r2SCAN shifted to the HSE06 gap run on MgZr(PO4)2·4H2O (P-1) finished: static refractive index n(0) = 1.60, ion-clamped dielectric constant = 2.57, RI at 589 nm = 1.62, static electronic birefringence = 0.027, birefringence value (Δn) at λ = 589 nm = 0.029, Abbe value = 57; vs observed: MgZr(PO4)2(H2O)4 (phase not stated): refractive index 1.597 (at 589 nm, least principal value)
r2SCAN+rVV10 shifted to the HSE06 gap run on K2BeGeSe4 (I-4) finished: static refractive index n(0) = 2.34, ion-clamped dielectric constant = 5.47, RI at 589 nm = 2.51, static electronic birefringence = 0.161, birefringence value (Δn) at λ = 589 nm = 0.174, Abbe value = 9.3
r2SCAN shifted to the HSE06 gap+SOC run on Li3BaSr2BiSb2 (Amm2) finished: static refractive index n(0) = 3.02, ion-clamped dielectric constant = 9.13, RI at 589 nm = 4.02, static electronic birefringence = 0.009, birefringence value (Δn) at λ = 589 nm = 0.186, direct absorption edge (α = 1 μm⁻¹) = 1.64 eV
r2SCAN+rVV10 shifted to the HSE06 gap run on NaAuNpTe3 (Cmcm) finished: static refractive index n(0) = 3.21, ion-clamped dielectric constant = 10.3, RI at 589 nm = 3.34, static electronic birefringence = 0.312, birefringence value (Δn) at λ = 589 nm = 0.535, direct absorption edge (α = 1 μm⁻¹) = 1.35 eV
r2SCAN+U shifted to the HSE06 gap run on CoTeO3 (Pnma) finished: static refractive index n(0) = 2.20, ion-clamped dielectric constant = 4.83, RI at 589 nm = 2.26, static electronic birefringence = 0.126, birefringence value (Δn) at λ = 589 nm = 0.135, Abbe value = 26
r2SCAN shifted to the HSE06 gap run on EuTiF6 (Fm-3m) finished: static refractive index n(0) = 2.63, ion-clamped dielectric constant = 6.93, RI at 589 nm = 0.97, direct absorption edge (α = 1 μm⁻¹) = 0.82 eV, calculated offset of the absorption onset above the band gap = 0.00 eV, direct absorption edge (α = 10 μm⁻¹) = 0.83 eV
r2SCAN shifted to the HSE06 gap run on Ba3P14 (P21/c) finished: static refractive index n(0) = 2.74, ion-clamped dielectric constant = 7.53, RI at 589 nm = 3.05, static electronic birefringence = 0.068, birefringence value (Δn) at λ = 589 nm = 0.125, direct absorption edge (α = 1 μm⁻¹) = 2.57 eV
r2SCAN+U shifted to the HSE06 gap run on Co3Ti3Te2O16 (Cm) finished: static refractive index n(0) = 2.22, ion-clamped dielectric constant = 4.95, RI at 589 nm = 2.41, static electronic birefringence = 0.277, birefringence value (Δn) at λ = 589 nm = 0.414, direct absorption edge (α = 1 μm⁻¹) = 1.73 eV
r2SCAN+rVV10 shifted to the HSE06 gap run on CsAg2Sc3Se6 (C2/m) finished: static refractive index n(0) = 2.69, ion-clamped dielectric constant = 7.23, RI at 589 nm = 3.10, static electronic birefringence = 0.070, birefringence value (Δn) at λ = 589 nm = 0.092, direct absorption edge (α = 1 μm⁻¹) = 2.35 eV
r2SCAN+rVV10 shifted to the HSE06 gap run on AcPaS4 (P4/mmm) finished: static refractive index n(0) = 2.82, ion-clamped dielectric constant = 7.96, RI at 589 nm = 3.39, static electronic birefringence = 0.109, birefringence value (Δn) at λ = 589 nm = 0.329, direct absorption edge (α = 1 μm⁻¹) = 2.11 eV
r2SCAN shifted to the HSE06 gap run on Ca11InP9 (Iba2) finished: static refractive index n(0) = 2.91, ion-clamped dielectric constant = 8.49, RI at 589 nm = 3.43, static electronic birefringence = 0.077, birefringence value (Δn) at λ = 589 nm = 0.089, direct absorption edge (α = 1 μm⁻¹) = 2.31 eV
r2SCAN+rVV10 shifted to the HSE06 gap run on Tl2CeGeS4 (P2/m) finished: static refractive index n(0) = 3.21, ion-clamped dielectric constant = 10.3, RI at 589 nm = 3.39, static electronic birefringence = 0.166, birefringence value (Δn) at λ = 589 nm = 0.195, direct absorption edge (α = 1 μm⁻¹) = 1.19 eV